Calculated properties

| Crystal | Space group | Theory | Result | measured |
|---|---|---|---|---|
| Zn2GeO4 | I-42d | r2SCANh | calculated direct band gap 3.461 eV | Zn2GeO4 (R-3): band gap = 4.9 eV (300 K) |
| Y3ScIn4O12 | Pm | r2SCANh | calculated electronic band gap 4.26 eV | - |